| Crystal | Space group | Case | Method | Remark | Result |
|---|---|---|---|---|---|
| gaseous SiCl2(NEtMe) | - | name: dichloro(ethylmethylamido)silicon | G0W0@ωB97X-D3(BJ)//ωB97X-D3(BJ) | not checked against measurements | binding energy of occupied level 13, counted from the highest, with levels of like energy grouped 13.7 eV; binding energy of occupied level 14, counted from the highest, with levels of like energy grouped 14.5 eV; binding energy of occupied level 15, counted from the highest, with levels of like energy grouped 15.5 eV; binding energy of occupied level 16, counted from the highest, with levels of like energy grouped 15.9 eV; binding energy of occupied level 17, counted from the highest, with levels of like energy grouped 16.3 eV; binding energy of occupied level 18, counted from the highest, with levels of like energy grouped 17.7 eV |
| indium zinc oxide (amorphous, 5 In per 1 Zn) | - | In atom (bonded to 6 O; 3.11 Å from the defect) at interstitial H (charge +1; as a hydroxyl; nearest metals In at 2.4 Å, In at 2.6 Å, Zn at 2.8 Å, In at 2.8 Å and In at 2.8 Å) | DFT (r2SCAN) | such values missed their lab check, which had only other elements; a learned potential made the glass | ¹¹⁵In nuclear quadrupole coupling constant (C_Q) -180 MHz; EFG asymmetry parameter η 0.45 |
| hexagonal hafnium diboride | P6/mmm | vacancy-mediated migration of Co, on the Hf sublattice, in a pair with one Hf vacancy | RPBE on r2SCAN geometries | not checked against measurements; an upper bound; activation energies built on it missed their lab check | E_m in the (001) plane 4.44 eV; E_saddle,max (solute hops) − E_min (solute–vacancy pair) 1.29 eV |
| Mg_2 cluster on the clean TiC(100) surface | - | putative global minimum, unreacted with the surface | RPBE | the same calculation in r2SCAN+rVV10 missed its lab check | energy gain per atom on clustering of isolated adatoms (positive if clustering is favorable) 0.32 eV; detachment energy of one atom to an isolated adatom 0.64 eV; ΔE per atom relative to bulk metal 0.55 eV; binding energy per atom relative to free atoms (positive = bound) 0.78 eV |
| 2H-MoS2 (P63/mmc) with W on 4.17% of the Mo sites (7.7×10²⁰ cm⁻³) | - | bulk layered crystal, periodic array of neutral dopants, at the undoped r2SCAN+rVV10 lattice, site symmetry -6m2 | r2SCAN+rVV10 | not checked against measurements | mean NN distance d_NN of W 2.403 Å; shift of W away from its nominal lattice site 0.00 Å; average first-shell distance around the replaced atom in the undoped lattice 2.405 Å |
| AlAs (F-43m) at a substitutional Ge doping level of 6.8×10²⁰ cm⁻³ (Al-site dopant fraction x = 3.12%) | - | periodic dopants in the neutral charge state, lattice vectors of the r2SCAN-relaxed undoped host, spin-orbit effects omitted | TASK on r2SCAN geometries | not checked against measurements | energy shift of the top of the valence band on doping, with the cores of the host atoms lined up -0.013 eV; spectral weight P_Km(k) of the valence band edge state 100 %; germanium character of the valence band edge 0.7 %; minority-spin VBM minus majority-spin VBM 0.018 eV; conduction-band shift ΔE_c relative to the undoped crystal, aligned at the host cores -0.025 eV; retained spectral weight at the conduction band minimum (CBM) 99 % |
| gas-phase dissociative ionization e⁻ + Hf(OMe)4(SMe2) → Hf(OMe)4⁺ + Me2S + 2 e⁻ | - | - | PBE0-D3(BJ)//ωB97X-D3(BJ) | not checked against measurements | E_th (thermochemical, 0 K) 9.34 eV |
| rutile MgF2 | P42/mnm | Pb on Mg's site | DD-RSH-CAM | - | shortest Pb–F bond length, q = +2 2.01 Å; off-center displacement of Pb (charge state +2) 0.00 Å; shortest Pb–F bond length, q = +1 2.16 Å; off-center displacement of Pb (charge state +1) 0.02 Å; shortest Pb–F bond length, q = 0 2.31 Å; off-center displacement of Pb (charge state 0) 0.13 Å |